First-principles data

Formula, Symmetry, Case, lab value, Functional, Result
Cl6CoCuTl2, "C2/m, monoclinic", -, -, r2SCAN+rVV10, D_calc 5.40 g cm⁻³; energy of cohesion 3.21 eV per atom
N5Ta3, "C2/m, monoclinic", -, "density 10.04 g/cm³ (Ti3O5 type, calculated from lattice constants, electron diffraction)", r2SCAN, D_calc 9.89 g cm⁻³; decomposition energy (negative if stable) 79 meV atom⁻¹; energy of cohesion 7.17 eV per atom
As2Mg3, "R32, rhombohedral", -, "As2Mg3 (D5_3, Ia-3): density 3.165 g/cm³", r2SCAN, D_calc 3.13 g cm⁻³
La2PbPt2, "P4/mbm, tetragonal", -, -, r2SCAN, D_calc 11.50 g cm⁻³; decomposition energy (negative if stable) -36 meV atom⁻¹; energy of cohesion 5.55 eV per atom; Fermi-level density of states 0.46 per eV per atom
AlGaO3, "R-3, rhombohedral", -, -, r2SCAN, D_calc 5.30 g cm⁻³; decomposition energy (negative if stable) 13 meV atom⁻¹; energy of cohesion 5.68 eV per atom
BaO5Os, "R32, rhombohedral", NSP calculation, -, r2SCAN+rVV10, D_calc 6.66 g cm⁻³; energy of cohesion 5.35 eV per atom
CuGa3Lu, "Cccm, orthorhombic", -, -, r2SCAN, D_calc 8.71 g cm⁻³; decomposition energy (negative if stable) 23 meV atom⁻¹; energy of cohesion 3.77 eV per atom; Fermi-level density of states 0.20 per eV per atom
Ac2CuNi, "Fm-3m, cubic", -, -, r2SCAN, D_calc 9.20 g cm⁻³; decomposition energy (negative if stable) 128 meV atom⁻¹; energy of cohesion 3.95 eV per atom; Fermi-level density of states 0.83 per eV per atom
LiThCu2P2, P-3m1, -, -, r2SCAN, D_calc 7.36 g cm⁻³; decomposition energy (negative if stable) 58 meV atom⁻¹; energy of cohesion 4.51 eV per atom; Fermi-level density of states 0.34 per eV per atom
CHf4P, "R3m, rhombohedral", -, -, r2SCAN, D_calc 11.67 g cm⁻³; decomposition energy (negative if stable) 169 meV atom⁻¹; energy of cohesion 6.86 eV per atom; Fermi-level density of states 0.46 per eV per atom
La2PtGe, P4/mmm, -, -, r2SCAN, D_calc 8.90 g cm⁻³; decomposition energy (negative if stable) 182 meV atom⁻¹; energy of cohesion 5.30 eV per atom; Fermi-level density of states 0.51 per eV per atom
CaCl6LaNa, "P3, trigonal", -, -, r2SCAN, D_calc 3.23 g cm⁻³; decomposition energy (negative if stable) 14 meV atom⁻¹; energy of cohesion 4.25 eV per atom
CsH2O4V, "Fdd2, orthorhombic", -, -, r2SCAN, D_calc 3.16 g cm⁻³; decomposition energy (negative if stable) 22 meV atom⁻¹; energy of cohesion 4.64 eV per atom
Ba2ZnMoO6, Fm-3m, -, -, r2SCAN, D_calc 6.62 g cm⁻³; decomposition energy (negative if stable) -6 meV atom⁻¹; energy of cohesion 5.41 eV per atom
RaPdZn, P4/nmm, -, -, r2SCAN, D_calc 7.45 g cm⁻³; decomposition energy (negative if stable) 59 meV atom⁻¹; energy of cohesion 2.74 eV per atom; Fermi-level density of states 0.50 per eV per atom
AlCu2GaMg2, "Cmcm, orthorhombic", -, -, r2SCAN, D_calc 4.91 g cm⁻³; decomposition energy (negative if stable) 1 meV atom⁻¹; energy of cohesion 3.16 eV per atom; Fermi-level density of states 0.20 per eV per atom
BrRhTe, "P-3m1, trigonal", -, -, vdW-DF-cx, D_calc 7.17 g cm⁻³; decomposition energy (negative if stable) -12 meV atom⁻¹; Fermi-level density of states 0.17 per eV per atom
ZnNiF6, P21/c, -, -, r2SCAN+rVV10, D_calc 4.46 g cm⁻³; decomposition energy (negative if stable) 10 meV atom⁻¹; energy of cohesion 3.57 eV per atom
CPbY3, "Pm-3m, cubic", -, -, r2SCAN+rVV10, D_calc 6.89 g cm⁻³; energy of cohesion 5.51 eV per atom; Fermi-level density of states 0.44 per eV per atom
C2Cs, "P63/mmc, hexagonal", NSP calculation, -, r2SCAN+rVV10, D_calc 3.08 g cm⁻³; energy of cohesion 5.41 eV per atom; Fermi-level density of states 0.45 per eV per atom
MoO12Y6, "R-3, rhombohedral", -, -, r2SCAN, D_calc 5.33 g cm⁻³; decomposition energy (negative if stable) -1 meV atom⁻¹; energy of cohesion 6.95 eV per atom
Ba4Cd2Pd11, "C2/m, monoclinic", -, -, r2SCAN, D_calc 8.55 g cm⁻³; energy of cohesion 3.71 eV per atom; Fermi-level density of states 0.446 per eV per atom
LaCo3, C2/m, -, -, r2SCAN, D_calc 8.18 g cm⁻³; decomposition energy (negative if stable) 96 meV atom⁻¹; energy of cohesion 4.47 eV per atom; Fermi-level density of states 0.70 per eV per atom
CaSb2, P21/m, -, -, PBE, D_calc 5.45 g cm⁻³; decomposition energy (negative if stable) -2 meV atom⁻¹; energy of cohesion 3.05 eV per atom; Fermi-level density of states 0.29 per eV per atom